Computed values

With r2SCAN+rVV10, we obtain for one NO molecule in porous OSG (SiCOH) with CH3/Si = 2/3 (Si27C18O45H54 cell) (at the top of the barrier in one periodic cell's bottleneck, closest contact 2.72 Å between N of the gas and H of the glass, opening centred 2.6 Å from the nearest atom of the undisturbed structure) (remark: the glass is a bond-switching model; the search can miss sites where the gas takes an electron or reacts; the top is approximate, as no saddle converged) an atoms-in-molecules (AIM) net molecular charge of -0.01 e, a ratio of the molecule's spin magnetic moment to its gas-phase value of 0.99, a length of the intramolecular bond (r_intra) of 1.165 Å, a largest single-atom displacement of the glass network of 0.29 Å and a glass strain energy of 0.01 eV.
With r2SCAN+rVV10, we obtain for one H2 molecule in amorphous La2Si2O7 (at one cell's bottleneck, in a ring of 2 La, 4 Si and 6 O atoms, centred 1.79 Å from the nearest atom of the undisturbed glass, closest contact H to O 2.05 Å, at the transition state) (remark: a learned potential made the glass; bonds of the glass change) an atoms-in-molecules (AIM) net molecular charge of -0.01 e, a length of the intramolecular bond (r_intra) of 0.737 Å, a largest single-atom displacement of the glass network of 1.08 Å and a glass strain energy of 0.31 eV.
With r2SCAN+rVV10, we obtain for one N2 molecule in vitreous Na2Si2O5 (at one cell's bottleneck, in a ring of 3 Na, 3 Si and 6 O atoms, centred 1.04 Å from the nearest atom of the undisturbed glass, closest contact N to Na 2.43 Å, at the transition state) (remark: a learned potential made the glass; bonds of the glass change; a lower path may be missing) an atoms-in-molecules (AIM) net molecular charge of -0.10 e, a length of the intramolecular bond (r_intra) of 1.115 Å, a largest single-atom displacement of the glass network of 1.73 Å and a glass strain energy of 0.99 eV.
Calculations on one NH3 molecule in BSG oxide with a 4:15 B-to-Si atomic ratio (simulation cell Si30B8O72) (at rest in the lowest-energy site of one cell, centered 2.19 Å from the nearest atom of the pristine glass, shortest contact N–B 1.67 Å) with r2SCAN+rVV10 (remark: the glass is a bond-switching model) yield an atoms-in-molecules (AIM) net molecular charge of 0.07 e, a longest intramolecular bond length of 1.026 Å, a largest single-atom displacement of the glass network of 0.46 Å and a glass strain energy of 1.34 eV.